Calculated properties

* α-cristobalite SiO2(101) slab terminated with Cl at an areal density of 4.9 nm⁻², etch step (*O)2SiCl2 + Cl2(g) → (*O)SiCl3 + *OCl (Cl2 breaking the Si-O back bond; once the site has reacted with 1 HCl), 1.63 nm² cell: transition-state theory on HSE06-D3(BJ)//r²SCAN+rVV10 with a CCSD(T) cluster correction (remark: r2SCAN+rVV10 missed its lab check on barriers; a lower path may exist) log₁₀[r(1 Torr, 25 °C)/s⁻¹] for reaction from the gas phase (r per free site) -48.3, log₁₀[r(1 Torr, 250 °C)/s⁻¹] for reaction from the gas phase (r per free site) -26.8, log₁₀[r(1 Torr, 600 °C)/s⁻¹] for reaction from the gas phase (r per free site) -15.1, log10 of the rate constant in s⁻¹ for reaction from the adsorbed state at 25 °C -42.6, log10 of the rate constant in s⁻¹ for reaction from the adsorbed state at 250 °C -19.4, log10 of the rate constant in s⁻¹ for reaction from the adsorbed state at 600 °C -7.1
* amorphous In-Ga-Zn oxide (In:Ga:Zn = 1:4:1), O atom (neighbours Ga at 1.83 Å (which has 4 O), Ga at 1.90 Å (4 O), Zn at 2.00 Å (4 O); 2.4 Å from the defect) at an O vacancy (charge +2; the missing O was bonded to 2 Ga and 1 Zn; nearest metals Ga at 2.3 Å, Zn at 2.4 Å, Ga at 2.6 Å, Ga at 3.5 Å and Ga at 3.6 Å), 1 eV broadening, energy scale calibrated to ZnO's measured peak: r²SCAN with half a core hole (remark: such values missed their lab check; a learned potential made the glass) leading-edge position of the O K-edge XAS at σ_abs = 0.25 Mb 532.45 eV, center of gravity of the O K-edge absorption from 528 to 548 eV 539.10 eV, O K-edge NEXAFS peak position (1st of 4) 534.8 eV, O K-edge absorption peak energy (2nd of 4 peaks) 538.6 eV, oxygen K-edge NEXAFS peak position (3rd peak out of 4) 541.8 eV, O K-edge NEXAFS peak position (4th of 4) 546.2 eV
* β-Si3N4(0001) with 6.0 OH and 6.0 NH per nm², after adsorbing 2.7 HCl per nm², 1.50 nm² cell: HSE06//r²SCAN+rVV10 (remark: a rebuilt layer, which a real surface needn't reach; the starting surface has a lower form) valence band maximum of the slab's upper half relative to vacuum -6.46 eV, E_CBM − E_vac for the slab's top half -1.10 eV
* ordered Hf0.5Zr0.5O2 (Pc), Y–Sr complex (YZr–SrHf), polar orthorhombic phase, Hf and Zr in alternate (001) planes, charge -1, atom: O with 1 O at 1.49 Å, 1 Hf at 2.08 Å, 1 Y at 2.24 Å and 1 Sr at 2.64 Å, 2.2 Å from the defect: r2SCAN net Bader charge on O in the ground state -0.75 e, Δq_Bader(O) relative to the pristine bulk 0.57 e
* substitutional lithium on an molybdenum site in a-MoN, mean over sites: PBEsol on r²SCAN geometries (remark: not checked against measurements; a learned potential made the glass; other atoms move most in some hops; only 2 sites gave a value; sites were chosen for an easy hop of the host's atom) migration barrier into a neighboring Mo vacancy 0.52 eV
* gas-phase addition reaction between W((CH3)3CN)2(N(CH3)2)2 and CH3OH that gives W((CH3)3CNH)((CH3)3CN)(N(CH3)2)2(CH3O): r²SCAN-D4//ωB97X-D3(BJ) (remark: not checked against measurements) heat of reaction ΔH at 298 K -64.3 kJ/mol
* polar orthorhombic (Pca21) ZrO2 with Zn on 3.12% of the cation sites and compensating vacancies on 1.56% of the O sites, (001) film at 0% biaxial strain, one quasi-random Zr31ZnO63 cell, uniform polarization reversal with oxygen crossing the cation planes, through Pbcm: r²SCAN+rVV10 (remark: this method missed its lab check; real films switch at far lower fields) E_c,int from the path's maximum slope, forward direction 13.6 MV/cm, E_c,int from the path's maximum slope, backward direction 13.5 MV/cm
* interstitial O near the interface of SiO2 on Si(110), 4.8 Å into the amorphous SiO2 from interface 1, bonded to 2 Si at charge 0, bonded to 2 Si at charge -2: r2SCAN (remark: one site in one model; one charge is only metastable; the defect moves or rebonds away from this site; not converged with the cell's size; its depth differs with its charge; the same calculation in HSE06 missed its lab check) (0/-2) charge transition level above the Si VBM -0.32 eV, (-1/-2) charge transition level above the Si VBM -0.94 eV
* monoclinic HfO2 (P21/c), Ca on Hf's site next to Ta on Hf's site, charge -1, atom: Ta with 7 O at 1.90 to 2.24 Å, part of the defect: PBEsol ΔSCF on r²SCAN geometries (remark: such values missed their lab check, which had only other elements; the frozen core may make Ta's shifts 10 to 20% too large) Ta 4f core-level binding energy shift relative to substitutional Ta on the Hf site in charge state +1 -0.58 eV
* transition state 3 of the Sn(OH)2F-OSn(OH)3 + HF2⁻ reaction in water (Sn–O scission pathway, cluster model of SnO2), 3 further explicit waters, etchant at 1 mol/L, a path on which the metal first binds the new group; at this point: Sn-O forms and Sn-O breaks: B3LYP-D4/C-PCM tin–oxygen separation along the bond to the leaving group 2.525 Å, unsigned wavenumber of the imaginary mode 65 cm^-1, d(Sn–O) of the forming bond 2.513 Å, angle of the bond being formed to the leaving-group bond 61 °
* non-crystalline In-Zn oxide of metal composition In:Zn = 2:1, O atom (bonded to 3 In and 1 Zn at 2.05 to 2.27 Å), defect-free, quenched sample 4: LAK on r²SCAN geometries (remark: such values missed their lab check; a learned potential made the glass) C_Q(¹⁷O) 3.39 MHz
* rhombohedral perovskite lanthanum aluminate, Ag diffusing interstitially, path: the lowest for long-range travel, charge +2: PBEsol (remark: rough, as the host's stress is far from linear; the supercell may bias an open shell's anisotropy; depends on the cell's size; not checked against measurements) lowest principal value of the elastic dipole difference, saddle point minus orientation-averaged ground state (positive = expansive) -1.2 eV, ΔP_2 (ΔP_1 ≤ ΔP_2 ≤ ΔP_3), principal values of the saddle-point elastic dipole minus the orientation-averaged ground-state dipole, positive = expansive 5.4 eV, max. principal value of the migration dipole tensor, transition state minus orientational average of the ground state (> 0 for expansion) 11.4 eV
* orthorhombic MoN (molybdenum mononitride) (Pnma), sulfur trapped by the molybdenum vacancy: r2SCAN (remark: not checked against measurements; the small cell strains the interstitial, raising its energy) log10 of the vacancy concentration per host atom required to trap 50% of the S at 100 °C -19.6, log10 of the vacancy concentration per host atom required to trap 50% of the S at 400 °C -10.9, log10 of the vacancy concentration per host atom required to trap 50% of the S at 800 °C -6.8
* hydrogen interstitial (H_i) in the vicinity of the monolayer WS2/a-HfO2 interface, 5.6 Å into the amorphous HfO2 from interface 2, bonded to 1 O at charge +1, bonded to 3 Hf at charge -1: TASK (remark: one site in one model; one charge is only metastable; the H stays a proton, with its electrons on the stack's own atoms; its depth differs with its charge; the same calculation in HSE06 missed its lab check) trap level E_t(+1/0) measured from E_V of the WS2 monolayer 4.70 eV
* surface reaction SiH3Cl* → SiH3* + Cl* on silicon-terminated TaSi2(10-12) precovered with 3.9 N(CH3)2/nm², 1.53 nm² cell: harmonic transition-state theory on r²SCAN+rVV10//rev-vdW-DF2 (remark: the same calculation in rev-vdW-DF2 missed its lab check on clean surfaces' barriers; the layer rearranges into a higher form than its reference, and a lower one may exist) log10 of the reactive sticking probability at 300 °C, assuming no blocking by the layer -10.2
* post-reactive complex in the gas-phase reaction of SiF2(NH2)2 with NH3 to give SiF(NH2)3 and HF, singlet: ωB97X-D3(BJ) relative entropy at 298 K and 1 bar (vs. separated reactants) -133.7 J/(mol K), q_Hirshfeld (first reactant fragment) -0.12 e
* isolated Sn atom adsorbed on the basal plane of single-layer 1T-ZrS2: r²SCAN+rVV10 (remark: may depend on the cell and k-mesh) nearest-neighbor S distance at the saddle point of the minimum-barrier hop 2.52 Å, z_TS − z_top(clean) for the lowest-barrier hop 1.64 Å, Bader charge in the transition state (TS) of the easiest hop 1.10 e, magnitude of the adatom's Hirshfeld magnetic moment (spin only) at the easiest hop's transition state 0.00 Bohr magnetons
* surface reaction HCOOH(ads) → COOH(ads) + H(ads) on Ir(111) precovered with 1.9 ethylcyclopentadienyl groups per nm², 1.61 nm² cell: RPBE//rev-vdW-DF2 E_a from the adsorbed reactant 1.06 eV, E_TS − E(separately adsorbed products) 1.80 eV
* bare WC(0001), ending in W, ordered monolayer of the phosphonic acid C8H19O3P (R-PO(OH)2 → RPO3H* + ½ H2, R = octyl), 3.42 molecules per nm², 1 per cell: BEEF-vdW on rev-vdW-DF2 geometries (remark: not checked against measurements) energy of reaction per attached molecule starting from the unfunctionalised substrate and the gas (negative if downhill) -2.63 eV, work function of the surface without the monolayer 5.09 eV
* supported Al_4 cluster on bare RuO2(110): PBEsol (remark: the slab's magnetism may be an artefact; the same calculation in r2SCAN+rVV10 missed its lab check; reactions weren't searched for, so a lower one may exist) relative energy of the surface-bond-cleaving geometry versus the lowest-lying intact geometry -2.96 eV
* 4H-silicon carbide, Mg–As complex (MgSi–AsSi), 4H polytype, charge -1, on the Si site with 4 C at 1.88 to 1.89 Å, atom: As with 4 C at 1.85 to 1.94 Å, part of the defect: r²SCAN ΔSCF (remark: such values missed their lab check) As 3d core-level binding energy shift relative to substitutional As on the Si site in charge state +1 -0.96 eV, initial-state contribution to the As 3d core-level shift relative to substitutional As on the Si site in charge state +1 -0.96 eV, final-state contribution to the As 3d core-level shift relative to As on the Si site in charge state +1 0.00 eV
* amorphous 3:1:2 indium-gallium-zinc oxide, O atom (bonded to 2 In, 1 Ga and 1 Zn; 2.68 Å from the defect) at an O vacancy (charge 0; the missing O was bonded to 3 In and 1 Ga; nearest metals In at 1.5 Å, Ga at 1.8 Å, In at 2.3 Å, In at 2.4 Å and Zn at 3.0 Å): r2SCAN (remark: not checked against measurements; a learned potential made the glass; it may ionize in a larger cell; with the core hole its sign may differ) initial-state O 1s core-level binding energy shift relative to the O average in the defect-free film -0.08 eV, initial-state ΔBE(O 1s) vs. the same atom without the defect 0.37 eV
* tetragonal strontium titanate, Hg on the Ti site (HgTi), net spin 1 μB at charge +1 and 0 μB at charge 0, in a metastable form at charge +1: HISS (remark: one charge is never the lowest (negative U); depends on the cell's size; may include a distortion of the host itself; such values missed their lab check) reorganization energy in charge state +1, from the optimized geometry of charge state 0 1.10 eV, S_HR in charge state +1, from the geometry of charge state 0 25, 1D effective phonon energy ħΩ, charge +1, +1/0 CCD 36 meV, reorganization energy in charge state 0, from the optimized geometry of charge state +1 1.21 eV, S_HR in charge state 0, from the geometry of charge state +1 27, 1D effective phonon energy ħΩ, charge 0, +1/0 CCD 38 meV
* zinc-blende GaAs (F-43m), Se on As's site next to interstitial H, in its lowest form at each charge: DD-r²SCAN lowest eigenvalue of the elastic dipole tensor in charge state 0 (positive for lattice expansion) 2.8 eV, middle principal value of the elastic dipole tensor P_ij at q = 0 (positive = expands the crystal) 2.8 eV, elastic dipole tensor, max. principal value (q = 0, > 0 for expansion) 4.9 eV